Crystal & Space group & Case & Method & Result \\
\hline
B2 ZrZn & - & - & LDA & density of states within about 0.2 eV of the Fermi level 0.292 states/eV per atom; mean Fermi velocity 3.315 10⁵ m/s \\
Au$_{4}$Al$_{5}$Ga$_{3}$ & P-42m, no. 111 & ordered P-42m structure with 42% unlike-atom pairs & MACE-MPA-0 (machine-learned potential) & volume 19.0 Å³/atom \\